Hf2GeSi3 (space group C2), (100) surface, 6.6 Å film by r²SCAN → average DOS within approximately ±0.2 eV of the Fermi level 0.473 states/eV per atom
hexagonal IPW (space group P6₃mc), nanosheet, 2 monolayers by LDA → average DOS within approximately ±0.2 eV of the Fermi level 0.494 states/eV per atom
TiTaWN3 (space group P3m1), neutral W-on-Ti antisite, 24-atom cell by r²SCAN → average DOS within approximately ±0.4 eV of the Fermi level 0.195 states/eV per atom
BaAg2Se2 (space group I4/mmm), neutral Ag interstitial, 25-atom cell by PBE+D3 → computed max. energy gap near EF 0.665 eV, computed gap between the highest occupied and lowest unoccupied levels 0.000 eV
monoclinic BeHg₃S₆Zn₂ (space group Cm) by SevenNet-0+D3(BJ) (machine-learned potential) → B0 64 GPa
tetragonal ruthenium dioxide (RuO₂) (space group P4₂/mnm), neutral O vacancy defect (VO), supercell of 24 atoms by r2SCAN+rVV10 → average DOS within approximately ±0.4 eV of the Fermi level 0.620 states/eV per atom
Pb6S5Se (space group C2/m) by PET-OMat-S (machine-learned potential) → formation energy from the elements -0.55 eV atom⁻¹
hexagonal MoS₂Se₂Ta (space group P-6m2) by PBE → average DOS within approximately ±0.4 eV of the Fermi level 0.366 states/eV per atom